Calculated properties

formula & symmetry & case & method & remark & surface energy [J/m²] \\
\hline
Ta$_4$W$_5$ (101) & No. 139 & 12.1 Å film & HSE & doubtful: it includes the strain energy of another functional's geometry & 3.63 \\
Ga2AsSb & P21 & (100) surface, 7.6 Å film & GGA-PBEsol & - & 0.49 \\
Ca$_2$PdAu (110) & No. 225 & 10.0 Å film & GGA-PBEsol & - & 0.72 \\
TaAs$_2$ (010) & No. 12 & 5.1 Å film & PET-MAD-S 1.6 (machine-learned potential) & - & 1.84 \\
TiCu$_2$Al$_4$ (11$\bar{2}$0) & No. 160 & 4.2 Å film & EAM (force field) & - & 1.33 \\
BaY$_4$In$_5$ (110) & No. 123 & 8.0 Å film & PET-MAD-S 1.6 (machine-learned potential) & - & 0.83 \\
Rh$_5$Zn$_4$Si (101) & No. 123 & 11.6 Å film & PET-MAD-S 1.6 (machine-learned potential) & - & 2.14 \\
MgCdZnTe$_3$ (010) & No. 44 & 4.5 Å film & PET-OMAD-S+D3(BJ) (machine-learned potential) & - & 0.47 \\